{"formula": "WMoSe4", "case": "sheet", "xc": "r2SCAN", "CBM depth below vacuum [eV]": 3.9}
{"formula": "NiPt3Si4", "sg": "#11", "case": "(010) facet, thickness t = 8.8 Å", "xc": "r²SCAN+rVV10", "vacuum work function [eV]": 5.0}
{"formula": "TiZrSr2O6", "sg": "#87", "case": "(100) facet, thickness t = 5.6 Å", "xc": "PBEsol", "ionization potential (IP) [eV]": 5.4}
{"formula": "PdCo", "case": "(100)-cut slab, roughly 8 Å in thickness, a {110} face of the cubic parent, outermost palladium substituted with copper", "xc": "PBEsol", "density of electronic states g(E) within roughly 0.2 eV on either side of the Fermi level [states/eV per atom]": 1.092, "spin polarization near the Fermi level [%]": -71.24, "maximum atom-resolved spin moment [μB]": 1.996}
{"formula": "BiS2", "sg": "#12", "case": "(001) facet, thickness t = 22.0 Å", "xc": "TPSS", "remark": "doubtful: it includes the strain energy of another functional's geometry", "surface energy [J/m2]": 0.1}
{"formula": "pyrite-type PdSe2", "case": "(010) facet, thickness t = 12.5 Å", "xc": "PBE", "surface energy [J/m2]": 0.2}
{"formula": "NiPd2Co", "sg": "#160", "xc": "LDA", "total magnetic moment per atom [μB per atom]": 0.8}
{"formula": "ZnPdMg2", "sg": "#123", "case": "(110) facet, thickness t = 4.5 Å", "xc": "PBE", "density of electronic states g(E) within roughly 0.2 eV on either side of the Fermi level [states/eV per atom]": 0.483}
{"formula": "InCd", "sg": "#65", "case": "(010) facet, thickness t = 11.8 Å", "xc": "PBEsol", "vacuum work function [eV]": 4.1}
{"formula": "In3NPAs", "sg": "#156", "case": "Se-on-P substitution, 1/4 substitution", "xc": "AM05", "remark": "doubtful: it includes the strain energy of another functional's geometry", "ΔE_sub [eV]": -0.6}
{"formula": "In2CO", "sg": "#187", "case": "(11-20) facet, thickness t = 7.7 Å", "xc": "PBEsol", "surface energy [J/m2]": 0.8}
{"formula": "AlInB4N6", "sg": "#8", "xc": "PBEsol", "remark": "doubtful: the cell and its end members may not have kept one structure", "mixing energy relative to InAl5N6 and InB5N6 in the Cm structure [meV per atom]": 138.5}
{"formula": "MgZn5O6", "sg": "R3", "xc": "PBE+D3(BJ)", "calculated width of the largest electronic gap close to EF [eV]": 1.431, "calculated HOMO-LUMO gap [eV]": 1.431}
{"formula": "HfGeSi2N4O2", "sg": "#1", "xc": "PBE", "volume per atom [Å³/atom]": 14}
{"formula": "orthorhombic PtSi", "sg": "Pnma", "case": "(001) surface, 8.9 Å film", "xc": "r2SCAN", "surface energy [J/m2]": 1.6}
{"formula": "Ti2N2O", "sg": "#9", "case": "(010) facet, thickness t = 10.2 Å", "xc": "MACE-MPA-0 (machine-learned potential)", "surface energy [J/m2]": 1.3}
{"formula": "AuCsSe", "sg": "#63", "case": "neutral vacancy on the Se sublattice, 24-atom host supercell", "xc": "HSE06@PBE", "calculated width of the largest electronic gap close to EF [eV]": 2.790, "calculated HOMO-LUMO gap [eV]": 2.790}
{"formula": "WSSe", "case": "neutral vacancy on the Se sublattice (site 3 of 3) in a sheet, 27-atom host supercell", "xc": "PBEsol", "remark": "doubtful", "ionization potential (IP) [eV]": 5.6}
{"formula": "AuAg", "sg": "#123", "case": "(101) facet, thickness t = 7.0 Å", "xc": "EAM (force field)", "surface energy [J/m2]": 1.0}
{"formula": "CsI3", "sg": "#62", "case": "(001) facet, thickness t = 5.2 Å", "xc": "r2SCAN", "⟨dNN⟩ [angstrom]": 3.162, "film thickness (nucleus to nucleus) [angstrom]": 5.176, "minimum distance between any two atoms [angstrom]": 2.874}
{"formula": "ScLaO3", "sg": "#167", "xc": "PBEsol", "frequency of the highest optical mode at Γ in the computed cell [cm^-1]": 690.3}
{"formula": "Ga2Te2ClI", "sg": "#10", "case": "nanosheet, 1 monolayer", "xc": "PBE+D3(BJ)", "remark": "doubtful", "CBM depth below vacuum [eV]": 4.4}
{"formula": "ordered Mg0.25Zn0.75O", "sg": "#156", "case": "F-on-O substitution (site 1 of 4), 1/16 substitution", "xc": "SevenNet-l3i5 (machine-learned potential)", "ΔE_sub [eV]": -0.2}
{"formula": "Al3CuGd", "sg": "#107", "xc": "PBEsol", "density of electronic states g(E) within roughly 0.2 eV on either side of the Fermi level [states/eV per atom]": 0.277, "spin polarization near the Fermi level [%]": -15.59, "maximum atom-resolved spin moment [μB]": 6.821}
{"formula": "Cu2Na", "sg": "#227", "case": "Cd-on-Cu substitution, 1/16 substitution", "xc": "PBEsol", "ΔE_sub [eV]": -0.2}
{"formula": "zinc-blende Sn0.5Ge0.5", "case": "(110) facet, H-terminated 8.8 Å slab", "xc": "PBE", "CBM depth below vacuum [eV]": 4.0}
{"formula": "V2Nb4C3", "sg": "#12", "case": "(110) facet, thickness t = 9.0 Å", "xc": "PBE", "density of electronic states g(E) within roughly 0.2 eV on either side of the Fermi level [states/eV per atom]": 0.724}
{"formula": "SnHf2S6", "case": "nanosheet", "xc": "PBEsol", "ionization potential (IP) [eV]": 6.5}
{"formula": "tetragonal ZrO2", "xc": "PBEsol", "lattice parameter a [angstrom]": 3.576, "c-axis length [angstrom]": 5.165, "volumetric mass density [g/cm³]": 6.195, "⟨dNN⟩ [angstrom]": 2.068, "minimum distance between any two atoms [angstrom]": 2.068, "expt.": "a = 5.11 Å (tetragonal, face-centred fluorite-type cell), density 6.1 g/cm³ (tetragonal, theoretical density)"}
{"formula": "Li3As", "sg": "#191", "case": "(11-20) facet, thickness t = 4.5 Å", "xc": "HSE06@PBE", "ionization potential (IP) [eV]": 3.9}
{"formula": "L12 Pt3Mn", "case": "(111) facet, thickness t = 6.7 Å", "xc": "PBE", "remark": "doubtful", "spin polarization near the Fermi level [%]": -2.96}
{"formula": "Al4C2Si", "sg": "#166", "case": "(11-20) facet, thickness t = 7.1 Å", "xc": "vdW-DF-cx", "CBM depth below vacuum [eV]": 3.8}